DFT results

Crystal; Symmetry; Method; Remark; ΔHf [eV/atom]
Ru2CuAl3; P4/nmm, #129; r2SCAN meta-GGA; -; -0.6
Sr3PbO5; P-43m, #215; MS1; -; -2.1
Sr6Se2TeS3; Cm, #8; DFT-LDA; doubtful: it includes the strain energy of another functional's geometry; -2.3
Sr2Ca4La; P3m1, #156; r²SCAN+SOC; doubtful: it includes the strain energy of another functional's geometry; 0.1
LaZr2Ga2; I4/mmm; HSE06 hybrid DFT; doubtful: it includes the strain energy of another functional's geometry; -0.5
FePd4; I4/m, #87; DFT (PBEsol); -; -0.1
InGa3AlP5; Imm2; PET-MAD-S 1.6 (machine-learned potential); -; -0.5
SrRuSn3; I4mm, #107; TM; doubtful: it includes the strain energy of another functional's geometry; -0.4
CaPtAs; P-6m2; DFT-LDA; doubtful: it includes the strain energy of another functional's geometry; -1.0
LaCN2F; Cmcm; r2SCAN meta-GGA; -; -1.9
ordered Hf0.8Zr0.2S1.6Te0.4; C2/m, #12; vdW-DF2; doubtful: it includes the strain energy of another functional's geometry; -1.6
CaY2Se4; Imma, #74; HSE06 hybrid DFT; -; -2.2
calcium ruthenium trioxide; P6_322, #182; r2SCAN meta-GGA; -; -2.0
MgSc5Ir4; P4/mmm, #123; r2SCAN meta-GGA; -; -0.9
ordered Sn0.5Ge0.25Si0.25O2; C2, #5; MACE-MPA-0 (machine-learned potential); -; -1.9
TiGeO4; P2_1/c, #14; r²SCAN+rVV10; doubtful: it includes the strain energy of another functional's geometry; -2.6